Relaxed structures from a DFT study of Re at the coincidence interface of Mo(110) with N-terminated wurtzite AlN(000-1)

They can include metastable forms and reference structures, such as a clean host or a free molecule. Learned potentials proposed many of the starting structures, and made any amorphous part.

A periodic cell (Al40Mo71N40Re), relaxed in r2SCAN with the first 32 atoms held:
152
Lattice="-2.7286 7.7175 0 -10.9142 0 0 -1.0442 -0.6612 23.7837" pbc="T T T"
N -10.884 4.419 20.343
N -5.427 4.419 20.343
N -8.123 -0.19 20.369
N -2.667 -0.19 20.369
N -10.875 1.337 20.422
N -5.418 1.337 20.422
N -8.164 2.907 20.392
N -2.707 2.907 20.392
N -13.583 5.993 20.377
N -8.126 5.993 20.377
Al -9.059 1.349 21.027
Al -3.602 1.349 21.027
Al -11.819 2.879 21.017
Al -6.362 2.879 21.017
Al -9.093 4.477 21.002
Al -3.636 4.477 21.002
Al -11.752 5.965 21.004
Al -6.295 5.965 21.004
Al -11.789 -0.212 21.061
Al -6.333 -0.212 21.061
Mo -10.664 1.088 23.52
Mo -5.207 1.088 23.52
Mo -7.94 1.014 23.633
Mo -2.483 1.014 23.633
Mo -8.805 3.602 23.628
Mo -3.348 3.602 23.628
Mo -9.786 6.134 23.608
Mo -4.329 6.134 23.608
Mo -11.526 3.683 23.651
Mo -6.069 3.683 23.651
Mo -12.526 6.201 23.652
Mo -7.07 6.201 23.652
Mo -10.527 0.439 2.018
Mo -7.809 0.432 1.998
Mo -5.069 0.44 2.019
Mo -2.352 0.432 1.997
Mo -11.418 2.993 2.008
Mo -8.708 2.988 2.017
Mo -5.961 2.993 2.008
Mo -3.25 2.988 2.017
Mo -12.349 5.567 2.03
Mo -9.605 5.582 2.038
Mo -6.893 5.566 2.03
Mo -4.148 5.583 2.038
Mo -9.609 1.712 4.237
Mo -4.153 1.712 4.238
Mo -7.794 4.287 4.247
Mo -2.339 4.288 4.246
Mo -11.437 6.863 4.25
Mo -8.709 6.865 4.242
Mo -3.251 6.865 4.242
Mo -6.886 1.716 4.253
Mo -1.429 1.717 4.251
Mo -10.52 4.285 4.255
Mo -5.063 4.284 4.254
Mo -5.98 6.862 4.25
Mo -10.524 0.433 6.486
Mo -7.793 0.431 6.478
Mo -5.064 0.432 6.489
Mo -2.336 0.432 6.474
Mo -11.433 3.007 6.451
Mo -8.702 3.003 6.488
Mo -5.975 3.003 6.459
Mo -3.245 3.006 6.489
Mo -12.342 5.574 6.475
Mo -9.618 5.576 6.481
Mo -6.884 5.569 6.468
Mo -4.162 5.575 6.483
Mo -9.641 1.723 8.689
Mo -6.914 1.712 8.729
Mo -4.181 1.72 8.697
Mo -1.457 1.716 8.718
Mo -10.517 4.301 8.7
Mo -7.788 4.288 8.691
Mo -5.059 4.305 8.702
Mo -2.334 4.285 8.689
Mo -8.684 6.847 8.705
Mo -11.41 6.878 8.73
Mo -5.949 6.881 8.729
Mo -3.227 6.855 8.71
Re -2.297 0.467 10.823
Mo -10.591 0.405 10.879
Mo -5.132 0.392 10.879
Mo -7.744 0.468 10.868
Mo -11.544 2.989 10.904
Mo -8.844 2.985 10.899
Mo -6.076 3.005 10.905
Mo -3.395 2.984 10.91
Mo -9.55 5.499 10.897
Mo -4.085 5.507 10.904
Mo -12.204 5.608 10.88
Mo -6.733 5.628 10.886
N -6.369 -0.174 12.823
N -0.909 -0.172 12.824
N -9.033 1.34 12.759
N -3.568 1.345 12.757
N -9.084 4.409 12.875
N -3.625 4.408 12.873
N -11.773 2.898 13.027
N -6.315 2.897 13.026
N -6.378 5.947 13.016
N -11.831 5.951 13.009
Al -8.171 -0.217 13.503
Al -2.713 -0.218 13.482
Al -10.865 1.361 13.492
Al -5.412 1.358 13.488
Al -8.109 2.89 13.529
Al -2.648 2.891 13.533
Al -10.877 4.43 13.527
Al -5.421 4.429 13.529
Al -13.627 5.968 13.485
Al -8.175 5.968 13.486
N -8.143 -0.181 15.386
N -2.685 -0.181 15.376
N -10.851 1.333 15.382
N -5.394 1.333 15.379
N -8.152 2.886 15.405
N -2.695 2.887 15.407
N -10.864 4.436 15.426
N -5.406 4.435 15.427
N -13.625 5.982 15.382
N -8.169 5.982 15.384
Al -6.337 -0.194 15.994
Al -0.882 -0.194 15.991
Al -9.065 1.347 16.015
Al -3.607 1.345 16.012
Al -11.786 2.883 15.989
Al -6.329 2.882 15.988
Al -9.068 4.439 16.008
Al -3.611 4.439 16.009
Al -11.804 5.981 15.975
Al -6.346 5.983 15.971
N -11.799 -0.19 17.878
N -6.341 -0.189 17.88
N -9.078 1.351 17.901
N -3.621 1.35 17.898
N -11.806 2.876 17.885
N -6.349 2.876 17.885
N -9.066 4.442 17.891
N -3.609 4.442 17.892
N -11.802 5.987 17.869
N -6.345 5.988 17.866
Al -8.143 -0.194 18.485
Al -2.687 -0.194 18.485
Al -10.882 1.341 18.509
Al -5.424 1.342 18.509
Al -8.156 2.898 18.497
Al -2.699 2.898 18.496
Al -10.886 4.433 18.463
Al -5.429 4.433 18.462
Al -13.601 5.989 18.487
Al -8.144 5.989 18.486

A periodic cell (Al40Mo71N40Re), relaxed in r2SCAN with the first 32 atoms held:
152
Lattice="-2.7286 7.7175 0 -10.9142 0 0 -1.0442 -0.6612 23.7837" pbc="T T T"
N -10.884 4.419 20.343
N -5.427 4.419 20.343
N -8.123 -0.19 20.369
N -2.667 -0.19 20.369
N -10.875 1.337 20.422
N -5.418 1.337 20.422
N -8.164 2.907 20.392
N -2.707 2.907 20.392
N -13.583 5.993 20.377
N -8.126 5.993 20.377
Al -9.059 1.349 21.027
Al -3.602 1.349 21.027
Al -11.819 2.879 21.017
Al -6.362 2.879 21.017
Al -9.093 4.477 21.002
Al -3.636 4.477 21.002
Al -11.752 5.965 21.004
Al -6.295 5.965 21.004
Al -11.789 -0.212 21.061
Al -6.333 -0.212 21.061
Mo -10.664 1.088 23.52
Mo -5.207 1.088 23.52
Mo -7.94 1.014 23.633
Mo -2.483 1.014 23.633
Mo -8.805 3.602 23.628
Mo -3.348 3.602 23.628
Mo -9.786 6.134 23.608
Mo -4.329 6.134 23.608
Mo -11.526 3.683 23.651
Mo -6.069 3.683 23.651
Mo -12.526 6.201 23.652
Mo -7.07 6.201 23.652
Mo -10.527 0.438 2.019
Mo -7.81 0.431 1.998
Mo -5.071 0.438 2.019
Mo -2.353 0.43 1.998
Mo -11.42 2.991 2.008
Mo -8.709 2.988 2.017
Mo -5.963 2.991 2.008
Mo -3.252 2.986 2.016
Mo -12.352 5.565 2.03
Mo -9.607 5.581 2.038
Mo -6.894 5.565 2.03
Mo -4.15 5.581 2.038
Mo -9.614 1.709 4.237
Mo -4.155 1.709 4.237
Mo -7.798 4.285 4.246
Mo -2.34 4.285 4.246
Mo -8.71 6.863 4.242
Mo -5.984 6.861 4.25
Mo -3.255 6.863 4.245
Mo -6.89 1.715 4.251
Mo -1.433 1.715 4.252
Mo -10.523 4.282 4.255
Mo -5.065 4.283 4.255
Mo -11.439 6.861 4.252
Mo -10.528 0.43 6.487
Mo -7.801 0.424 6.472
Mo -5.071 0.43 6.488
Mo -2.343 0.43 6.482
Mo -11.439 3.001 6.456
Mo -8.705 3 6.49
Mo -5.982 3 6.455
Mo -3.252 3.003 6.491
Mo -12.344 5.567 6.472
Mo -9.62 5.57 6.484
Mo -6.884 5.567 6.474
Mo -4.163 5.575 6.477
Mo -9.646 1.719 8.694
Mo -6.919 1.708 8.728
Mo -4.191 1.719 8.7
Mo -1.464 1.707 8.729
Mo -10.522 4.302 8.7
Mo -7.795 4.279 8.691
Mo -5.064 4.296 8.71
Mo -2.338 4.281 8.69
Mo -8.687 6.848 8.707
Mo -3.231 6.844 8.707
Mo -11.41 6.878 8.73
Mo -5.957 6.873 8.73
Mo -10.587 0.395 10.884
Mo -5.119 0.395 10.878
Mo -7.74 0.481 10.867
Mo -2.292 0.46 10.867
Mo -11.543 3.003 10.913
Mo -8.848 2.994 10.896
Re -6.097 2.999 10.853
Mo -3.385 2.978 10.905
Mo -9.546 5.505 10.896
Mo -4.101 5.491 10.894
Mo -12.205 5.609 10.883
Mo -6.755 5.599 10.885
N -6.369 -0.166 12.82
N -0.911 -0.169 12.826
N -9.03 1.346 12.759
N -3.573 1.344 12.758
N -9.08 4.416 12.874
N -3.624 4.412 12.873
N -11.77 2.902 13.032
N -6.315 2.899 12.998
N -11.833 5.955 13.011
N -6.373 5.952 13.009
Al -8.171 -0.213 13.501
Al -2.712 -0.215 13.503
Al -10.865 1.363 13.492
Al -5.41 1.368 13.481
Al -8.105 2.895 13.523
Al -2.65 2.893 13.53
Al -10.875 4.436 13.529
Al -5.421 4.425 13.516
Al -13.631 5.973 13.484
Al -8.172 5.977 13.484
N -8.142 -0.178 15.385
N -2.685 -0.179 15.386
N -10.85 1.336 15.383
N -5.395 1.338 15.375
N -8.148 2.89 15.4
N -2.694 2.889 15.406
N -10.863 4.439 15.427
N -5.408 4.435 15.419
N -13.625 5.985 15.383
N -8.167 5.986 15.381
Al -6.336 -0.189 15.992
Al -0.879 -0.191 15.995
Al -3.609 1.35 16.012
Al -9.063 1.351 16.013
Al -11.786 2.886 15.988
Al -6.328 2.885 15.989
Al -9.066 4.442 16.006
Al -3.612 4.441 16.005
Al -11.804 5.985 15.975
Al -6.346 5.982 15.972
N -11.798 -0.188 17.88
N -6.34 -0.187 17.879
N -9.078 1.353 17.899
N -3.622 1.352 17.899
N -11.806 2.878 17.885
N -6.348 2.877 17.885
N -9.066 4.443 17.89
N -3.61 4.443 17.89
N -11.802 5.989 17.869
N -6.345 5.988 17.867
Al -8.143 -0.192 18.485
Al -2.687 -0.193 18.485
Al -10.882 1.343 18.509
Al -5.425 1.343 18.509
Al -8.156 2.9 18.497
Al -2.7 2.9 18.496
Al -10.885 4.434 18.462
Al -5.429 4.434 18.463
Al -13.601 5.99 18.487
Al -8.143 5.99 18.486

A periodic cell (Al40Mo71N40Re), relaxed in r2SCAN with the first 32 atoms held:
152
Lattice="-2.7286 7.7175 0 -10.9142 0 0 -1.0442 -0.6612 23.7837" pbc="T T T"
N -10.884 4.419 20.343
N -5.427 4.419 20.343
N -8.123 -0.19 20.369
N -2.667 -0.19 20.369
N -10.875 1.337 20.422
N -5.418 1.337 20.422
N -8.164 2.907 20.392
N -2.707 2.907 20.392
N -13.583 5.993 20.377
N -8.126 5.993 20.377
Al -9.059 1.349 21.027
Al -3.602 1.349 21.027
Al -11.819 2.879 21.017
Al -6.362 2.879 21.017
Al -9.093 4.477 21.002
Al -3.636 4.477 21.002
Al -11.752 5.965 21.004
Al -6.295 5.965 21.004
Al -11.789 -0.212 21.061
Al -6.333 -0.212 21.061
Mo -10.664 1.088 23.52
Mo -5.207 1.088 23.52
Mo -7.94 1.014 23.633
Mo -2.483 1.014 23.633
Mo -8.805 3.602 23.628
Mo -3.348 3.602 23.628
Mo -9.786 6.134 23.608
Mo -4.329 6.134 23.608
Mo -11.526 3.683 23.651
Mo -6.069 3.683 23.651
Mo -12.526 6.201 23.652
Mo -7.07 6.201 23.652
Mo -10.525 0.44 2.019
Mo -7.808 0.433 1.998
Mo -5.067 0.44 2.019
Mo -2.35 0.433 1.997
Mo -11.416 2.994 2.009
Mo -8.706 2.989 2.017
Mo -5.96 2.994 2.008
Mo -3.249 2.989 2.017
Mo -12.347 5.567 2.029
Mo -9.603 5.584 2.038
Mo -6.891 5.568 2.029
Mo -4.146 5.583 2.038
Mo -9.606 1.713 4.24
Mo -4.151 1.714 4.237
Mo -7.793 4.288 4.246
Mo -2.335 4.289 4.247
Mo -8.706 6.867 4.242
Mo -5.977 6.864 4.25
Mo -3.247 6.867 4.241
Mo -6.883 1.717 4.251
Mo -1.427 1.719 4.253
Mo -10.518 4.286 4.255
Mo -5.06 4.286 4.255
Mo -11.433 6.864 4.251
Mo -10.518 0.434 6.487
Mo -7.787 0.431 6.48
Mo -5.061 0.435 6.488
Mo -2.329 0.437 6.47
Mo -11.43 3.008 6.455
Mo -8.7 3.003 6.484
Mo -5.978 3.008 6.458
Mo -3.244 3.009 6.492
Mo -12.335 5.574 6.472
Mo -9.611 5.575 6.484
Mo -6.878 5.574 6.471
Mo -4.157 5.578 6.483
Mo -9.636 1.725 8.69
Mo -6.909 1.716 8.73
Mo -4.181 1.723 8.692
Mo -1.454 1.714 8.728
Mo -10.512 4.308 8.699
Mo -7.785 4.292 8.7
Mo -5.055 4.31 8.702
Mo -2.328 4.285 8.692
Mo -11.399 6.882 8.732
Mo -8.674 6.852 8.711
Mo -5.942 6.886 8.724
Mo -3.219 6.851 8.706
Re -6.718 5.626 10.832
Mo -10.574 0.405 10.884
Mo -5.121 0.397 10.88
Mo -7.739 0.478 10.866
Mo -2.287 0.463 10.863
Mo -11.529 3.005 10.905
Mo -8.835 3.003 10.899
Mo -6.083 3.01 10.911
Mo -3.397 2.985 10.901
Mo -9.543 5.499 10.898
Mo -4.077 5.506 10.899
Mo -12.192 5.612 10.894
N -6.372 -0.177 12.814
N -0.916 -0.176 12.82
N -9.036 1.338 12.76
N -3.577 1.34 12.759
N -9.093 4.405 12.879
N -3.631 4.408 12.873
N -11.778 2.898 13.027
N -6.323 2.899 13.028
N -11.839 5.951 13.015
N -6.375 5.952 12.989
Al -8.173 -0.219 13.501
Al -2.718 -0.218 13.499
Al -10.872 1.358 13.49
Al -5.415 1.358 13.487
Al -8.117 2.889 13.532
Al -2.656 2.888 13.53
Al -10.882 4.429 13.531
Al -5.427 4.434 13.522
Al -13.636 5.97 13.488
Al -8.168 5.964 13.464
N -8.145 -0.182 15.385
N -2.69 -0.184 15.382
N -10.856 1.331 15.381
N -5.398 1.332 15.378
N -8.156 2.885 15.406
N -2.699 2.886 15.406
N -10.868 4.435 15.429
N -5.412 4.437 15.422
N -13.629 5.981 15.384
N -8.169 5.981 15.372
Al -6.338 -0.197 15.99
Al -0.884 -0.195 15.994
Al -9.068 1.346 16.014
Al -3.612 1.345 16.012
Al -11.79 2.882 15.989
Al -6.332 2.882 15.985
Al -9.07 4.441 16.004
Al -3.616 4.439 16.007
Al -11.807 5.981 15.976
Al -6.352 5.98 15.975
N -11.801 -0.19 17.88
N -6.342 -0.191 17.877
N -3.623 1.35 17.899
N -9.08 1.35 17.9
N -11.808 2.875 17.886
N -6.35 2.875 17.883
N -9.068 4.442 17.889
N -3.612 4.441 17.891
N -11.804 5.987 17.869
N -6.348 5.987 17.868
Al -8.145 -0.195 18.485
Al -2.689 -0.195 18.485
Al -10.884 1.341 18.509
Al -5.427 1.341 18.508
Al -8.158 2.898 18.495
Al -2.701 2.897 18.496
Al -10.887 4.432 18.462
Al -5.431 4.432 18.462
Al -13.603 5.988 18.487
Al -8.146 5.988 18.487

A slab (Al40Mo72N40Re, net moment 1.5 μB), relaxed in r2SCAN with the first 32 atoms held:
153
Lattice="-2.7286 7.7175 0 -10.9142 0 0 0 0 34.56" pbc="T T F"
N -8.164 2.907 13.831
N -2.707 2.907 13.831
N -10.884 4.419 13.782
N -5.427 4.419 13.782
N -8.126 5.993 13.817
N -2.669 5.993 13.817
N -10.852 7.528 13.809
N -5.396 7.528 13.809
N -10.875 1.337 13.861
N -5.418 1.337 13.861
Al -9.093 4.477 14.441
Al -3.636 4.477 14.441
Al -11.752 5.965 14.443
Al -6.295 5.965 14.443
Al -9.059 1.349 14.467
Al -3.602 1.349 14.467
Al -11.819 2.879 14.457
Al -6.362 2.879 14.457
Al -9.062 7.506 14.5
Al -3.604 7.506 14.5
Mo -10.664 1.088 16.959
Mo -5.207 1.088 16.959
Mo -9.786 6.134 17.048
Mo -4.329 6.134 17.048
Mo -7.94 1.014 17.072
Mo -2.483 1.014 17.072
Mo -8.805 3.602 17.067
Mo -3.348 3.602 17.067
Mo -11.526 3.683 17.09
Mo -6.069 3.683 17.09
Mo -12.526 6.201 17.091
Mo -7.07 6.201 17.091
Re -9.983 5.995 5.559
N -9.121 4.539 6.202
N -11.698 5.998 6.218
N -9.127 7.463 6.183
N -9.124 1.444 6.473
N -11.848 2.867 6.477
N -6.367 2.895 6.494
N -6.273 5.964 6.478
N -3.578 7.52 6.523
N -3.636 1.291 6.551
N -3.588 4.399 6.601
Al -10.91 1.363 6.866
Al -5.392 1.447 6.89
Al -2.677 2.793 6.924
Al -8.112 2.863 6.88
Al -5.458 4.414 6.905
Al -2.745 6.012 6.915
Al -5.375 7.497 6.873
Al -8.309 0.033 7.09
Al -11.015 4.243 7.113
Al -7.898 6.021 7.076
N -5.455 1.307 8.835
N -8.172 2.954 8.846
N -2.63 5.957 8.838
N -10.871 1.361 8.903
N -2.704 2.888 8.899
N -5.387 4.428 8.894
N -10.866 4.456 8.922
N -8.162 5.992 8.89
N -10.874 7.533 8.9
N -5.402 7.52 8.9
Al -3.624 1.328 9.377
Al -9.097 1.41 9.426
Al -11.825 2.853 9.438
Al -6.343 2.892 9.36
Al -3.597 4.429 9.426
Al -6.289 5.981 9.415
Al -3.597 7.528 9.365
Al -9.059 4.448 9.478
Al -11.798 5.991 9.481
Al -9.067 7.536 9.472
N -3.632 1.351 11.34
N -6.354 2.877 11.323
N -3.609 4.45 11.347
N -6.347 5.979 11.336
N -3.602 7.518 11.324
N -9.069 1.363 11.352
N -11.811 2.886 11.36
N -9.073 4.45 11.364
N -11.796 5.991 11.361
N -9.072 7.525 11.357
Al -10.882 1.337 11.898
Al -5.421 1.352 11.911
Al -8.148 2.902 11.911
Al -2.711 2.895 11.897
Al -10.889 4.428 11.9
Al -5.427 4.427 11.868
Al -8.136 5.991 11.916
Al -2.696 5.991 11.909
Al -10.873 7.539 11.914
Al -5.409 7.529 11.874
Mo -9.752 2.328 19.232
Mo -7.005 2.326 19.227
Mo -4.295 2.329 19.232
Mo -1.548 2.326 19.227
Mo -7.94 4.907 19.247
Mo -2.483 4.907 19.247
Mo -11.583 7.488 19.215
Mo -8.84 7.492 19.232
Mo -6.125 7.488 19.215
Mo -3.383 7.492 19.232
Mo -10.651 4.918 19.255
Mo -5.194 4.918 19.255
Mo -10.659 1.049 21.461
Mo -5.201 1.049 21.461
Mo -7.931 1.052 21.462
Mo -2.474 1.052 21.461
Mo -11.569 3.624 21.467
Mo -8.837 3.618 21.465
Mo -6.112 3.624 21.467
Mo -3.38 3.618 21.465
Mo -12.481 6.197 21.468
Mo -9.754 6.201 21.463
Mo -7.024 6.197 21.468
Mo -4.297 6.201 21.463
Mo -9.749 2.339 23.698
Mo -7.021 2.336 23.695
Mo -4.291 2.339 23.698
Mo -1.564 2.336 23.695
Mo -10.66 4.907 23.699
Mo -7.932 4.913 23.698
Mo -5.202 4.907 23.699
Mo -2.475 4.913 23.697
Mo -11.569 7.483 23.697
Mo -8.842 7.483 23.697
Mo -6.112 7.483 23.697
Mo -3.385 7.483 23.697
Mo -10.66 1.051 25.939
Mo -7.931 1.051 25.94
Mo -5.203 1.052 25.939
Mo -2.474 1.051 25.94
Mo -11.57 3.625 25.939
Mo -8.84 3.622 25.939
Mo -6.112 3.625 25.939
Mo -3.383 3.622 25.939
Mo -12.48 6.196 25.938
Mo -9.75 6.197 25.939
Mo -7.022 6.196 25.938
Mo -4.293 6.197 25.939
Mo -9.751 2.34 28.064
Mo -7.021 2.338 28.064
Mo -4.294 2.34 28.064
Mo -1.564 2.338 28.064
Mo -10.659 4.909 28.063
Mo -7.931 4.911 28.064
Mo -5.202 4.909 28.063
Mo -2.474 4.911 28.064
Mo -11.57 7.483 28.063
Mo -8.84 7.481 28.063
Mo -6.113 7.483 28.063
Mo -3.383 7.481 28.063

A slab (Al40Mo71N40Re, net moment 6.3 μB), relaxed in r2SCAN with the first 32 atoms held:
152
Lattice="-2.7286 7.7175 0 -10.9142 0 0 0 0 34.56" pbc="T T F"
N -8.164 2.907 13.831
N -2.707 2.907 13.831
N -10.884 4.419 13.782
N -5.427 4.419 13.782
N -8.126 5.993 13.817
N -2.669 5.993 13.817
N -10.852 7.528 13.809
N -5.396 7.528 13.809
N -10.875 1.337 13.861
N -5.418 1.337 13.861
Al -9.093 4.477 14.441
Al -3.636 4.477 14.441
Al -11.752 5.965 14.443
Al -6.295 5.965 14.443
Al -9.059 1.349 14.467
Al -3.602 1.349 14.467
Al -11.819 2.879 14.457
Al -6.362 2.879 14.457
Al -9.062 7.506 14.5
Al -3.604 7.506 14.5
Mo -10.664 1.088 16.959
Mo -5.207 1.088 16.959
Mo -9.786 6.134 17.048
Mo -4.329 6.134 17.048
Mo -7.94 1.014 17.072
Mo -2.483 1.014 17.072
Mo -8.805 3.602 17.067
Mo -3.348 3.602 17.067
Mo -11.526 3.683 17.09
Mo -6.069 3.683 17.09
Mo -12.526 6.201 17.091
Mo -7.07 6.201 17.091
N -11.808 2.896 6.504
N -6.351 2.897 6.504
N -9.08 7.528 6.5
N -3.622 7.528 6.501
N -9.083 1.353 6.618
N -3.626 1.353 6.618
N -9.078 4.443 6.628
N -3.621 4.442 6.627
N -11.805 5.98 6.627
N -6.347 5.981 6.628
Al -10.947 1.353 6.899
Al -5.49 1.353 6.898
Al -8.089 2.896 6.956
Al -2.632 2.896 6.956
Al -10.914 4.376 6.964
Al -5.457 4.377 6.964
Al -8.185 6.047 6.956
Al -2.728 6.046 6.956
Al -10.817 7.528 6.954
Al -5.36 7.528 6.954
N -10.861 1.353 8.888
N -5.404 1.353 8.887
N -8.158 2.893 8.902
N -2.701 2.893 8.902
N -10.865 4.452 8.907
N -5.407 4.452 8.907
N -8.134 5.968 8.897
N -2.677 5.968 8.897
N -10.886 7.531 8.899
N -5.428 7.531 8.899
Al -9.081 1.353 9.441
Al -3.624 1.353 9.44
Al -11.793 2.887 9.4
Al -6.336 2.887 9.4
Al -9.064 4.439 9.443
Al -3.606 4.439 9.443
Al -11.794 5.987 9.441
Al -6.336 5.987 9.441
Al -9.061 7.531 9.394
Al -3.603 7.531 9.394
N -11.809 2.884 11.346
N -6.352 2.884 11.346
N -9.069 7.527 11.333
N -3.612 7.527 11.333
N -9.077 1.354 11.368
N -3.62 1.354 11.368
N -9.072 4.445 11.358
N -3.615 4.445 11.358
N -11.799 5.987 11.354
N -6.342 5.987 11.354
Al -10.883 1.344 11.902
Al -5.426 1.344 11.902
Al -8.157 2.9 11.903
Al -2.7 2.9 11.903
Al -10.887 4.431 11.881
Al -5.429 4.431 11.881
Al -8.147 5.992 11.896
Al -2.69 5.992 11.896
Al -10.867 7.529 11.894
Al -5.41 7.529 11.894
Mo -9.752 2.329 19.232
Mo -7.005 2.326 19.226
Mo -4.294 2.329 19.231
Mo -1.549 2.326 19.227
Mo -7.94 4.907 19.246
Mo -2.482 4.908 19.247
Mo -11.582 7.489 19.215
Mo -8.84 7.492 19.232
Mo -6.125 7.488 19.215
Mo -3.383 7.492 19.232
Mo -10.652 4.917 19.254
Mo -5.194 4.918 19.254
Mo -10.659 1.049 21.462
Mo -5.202 1.05 21.46
Mo -7.931 1.052 21.461
Mo -2.471 1.052 21.461
Mo -11.568 3.625 21.469
Mo -8.837 3.617 21.463
Mo -6.112 3.624 21.466
Mo -3.381 3.617 21.466
Mo -12.483 6.197 21.468
Mo -9.754 6.201 21.461
Mo -7.024 6.197 21.467
Mo -4.296 6.201 21.463
Mo -9.747 2.337 23.701
Mo -7.021 2.337 23.694
Mo -4.288 2.343 23.694
Mo -1.564 2.334 23.697
Mo -10.663 4.902 23.696
Mo -7.932 4.912 23.696
Mo -5.203 4.909 23.702
Mo -2.475 4.914 23.7
Mo -11.57 7.483 23.695
Mo -8.842 7.483 23.694
Mo -6.112 7.484 23.695
Mo -3.385 7.483 23.701
Mo -2.476 1.049 25.944
Mo -10.658 1.05 25.946
Mo -7.935 1.053 25.939
Mo -5.199 1.056 25.927
Mo -11.57 3.623 25.943
Mo -8.835 3.623 25.945
Mo -6.117 3.624 25.945
Mo -3.382 3.624 25.943
Mo -12.478 6.197 25.942
Mo -9.754 6.192 25.927
Mo -7.018 6.193 25.936
Mo -4.295 6.198 25.947
Re -8.84 7.48 27.978
Mo -9.742 2.345 28.065
Mo -7.022 2.317 28.078
Mo -4.301 2.323 28.059
Mo -1.567 2.336 28.067
Mo -10.651 4.926 28.058
Mo -7.929 4.93 28.078
Mo -5.211 4.905 28.064
Mo -2.47 4.911 28.067
Mo -11.55 7.488 28.077
Mo -6.132 7.477 28.077
Mo -3.384 7.481 28.066

A slab (Al40Mo71N40Re, net moment 6.3 μB), relaxed in r2SCAN with the first 32 atoms held:
152
Lattice="-2.7286 7.7175 0 -10.9142 0 0 0 0 34.56" pbc="T T F"
N -8.164 2.907 13.831
N -2.707 2.907 13.831
N -10.884 4.419 13.782
N -5.427 4.419 13.782
N -8.126 5.993 13.817
N -2.669 5.993 13.817
N -10.852 7.528 13.809
N -5.396 7.528 13.809
N -10.875 1.337 13.861
N -5.418 1.337 13.861
Al -9.093 4.477 14.441
Al -3.636 4.477 14.441
Al -11.752 5.965 14.443
Al -6.295 5.965 14.443
Al -9.059 1.349 14.467
Al -3.602 1.349 14.467
Al -11.819 2.879 14.457
Al -6.362 2.879 14.457
Al -9.062 7.506 14.5
Al -3.604 7.506 14.5
Mo -10.664 1.088 16.959
Mo -5.207 1.088 16.959
Mo -9.786 6.134 17.048
Mo -4.329 6.134 17.048
Mo -7.94 1.014 17.072
Mo -2.483 1.014 17.072
Mo -8.805 3.602 17.067
Mo -3.348 3.602 17.067
Mo -11.526 3.683 17.09
Mo -6.069 3.683 17.09
Mo -12.526 6.201 17.091
Mo -7.07 6.201 17.091
N -11.808 2.896 6.503
N -6.351 2.896 6.503
N -9.079 7.529 6.5
N -3.622 7.529 6.5
N -9.083 1.353 6.619
N -3.626 1.353 6.619
N -9.078 4.442 6.627
N -3.621 4.442 6.627
N -11.805 5.981 6.627
N -6.347 5.981 6.627
Al -10.947 1.353 6.898
Al -5.49 1.353 6.898
Al -8.089 2.896 6.955
Al -2.632 2.896 6.956
Al -10.915 4.377 6.963
Al -5.458 4.377 6.963
Al -8.186 6.047 6.955
Al -2.728 6.047 6.955
Al -10.816 7.528 6.954
Al -5.359 7.528 6.953
N -10.86 1.353 8.888
N -5.403 1.353 8.888
N -8.158 2.894 8.902
N -2.701 2.894 8.902
N -10.865 4.452 8.907
N -5.407 4.452 8.907
N -8.134 5.968 8.897
N -2.677 5.968 8.897
N -10.886 7.531 8.899
N -5.428 7.531 8.899
Al -9.081 1.353 9.441
Al -3.623 1.353 9.442
Al -11.793 2.887 9.399
Al -6.336 2.887 9.399
Al -9.064 4.439 9.443
Al -3.607 4.439 9.443
Al -11.794 5.987 9.441
Al -6.337 5.987 9.441
Al -9.06 7.531 9.393
Al -3.603 7.532 9.394
N -11.809 2.884 11.345
N -6.352 2.884 11.345
N -9.069 7.527 11.333
N -3.612 7.527 11.333
N -9.077 1.354 11.369
N -3.62 1.354 11.369
N -9.072 4.445 11.358
N -3.615 4.445 11.358
N -11.799 5.987 11.354
N -6.342 5.987 11.354
Al -10.883 1.344 11.901
Al -5.426 1.344 11.902
Al -8.156 2.901 11.903
Al -2.699 2.901 11.903
Al -10.887 4.431 11.88
Al -5.429 4.431 11.88
Al -8.147 5.992 11.896
Al -2.69 5.992 11.896
Al -10.867 7.529 11.895
Al -5.41 7.529 11.895
Mo -9.752 2.329 19.231
Mo -7.005 2.326 19.226
Mo -4.295 2.329 19.231
Mo -1.548 2.326 19.227
Mo -7.939 4.907 19.246
Mo -2.482 4.907 19.246
Mo -11.582 7.489 19.216
Mo -8.84 7.492 19.232
Mo -6.126 7.489 19.214
Mo -3.384 7.492 19.233
Mo -10.651 4.917 19.254
Mo -5.194 4.918 19.253
Mo -7.931 1.049 21.457
Mo -10.659 1.05 21.461
Mo -5.202 1.05 21.461
Mo -2.476 1.054 21.464
Mo -11.569 3.624 21.467
Mo -8.836 3.617 21.464
Mo -6.112 3.624 21.466
Mo -3.381 3.619 21.465
Mo -12.48 6.197 21.467
Mo -9.751 6.198 21.465
Mo -7.023 6.197 21.468
Mo -4.296 6.204 21.459
Mo -9.747 2.337 23.697
Mo -7.021 2.337 23.694
Mo -4.297 2.343 23.703
Mo -1.566 2.337 23.695
Mo -10.657 4.906 23.699
Mo -7.926 4.909 23.702
Mo -5.203 4.906 23.699
Mo -2.476 4.915 23.696
Mo -11.568 7.485 23.694
Mo -8.841 7.483 23.697
Mo -6.113 7.484 23.697
Mo -3.386 7.483 23.694
Mo -10.662 1.05 25.936
Mo -7.926 1.058 25.939
Mo -5.207 1.06 25.934
Mo -2.476 1.051 25.937
Mo -11.569 3.626 25.934
Mo -8.836 3.621 25.935
Re -6.112 3.626 25.939
Mo -3.386 3.624 25.935
Mo -12.477 6.198 25.935
Mo -9.748 6.198 25.936
Mo -7.019 6.188 25.933
Mo -4.297 6.191 25.938
Mo -4.299 2.344 28.049
Mo -7.926 4.907 28.049
Mo -9.753 2.339 28.059
Mo -7.022 2.336 28.058
Mo -1.568 2.337 28.06
Mo -10.655 4.91 28.059
Mo -5.2 4.911 28.058
Mo -2.471 4.912 28.06
Mo -11.572 7.484 28.06
Mo -8.837 7.477 28.057
Mo -6.116 7.488 28.057
Mo -3.381 7.48 28.061
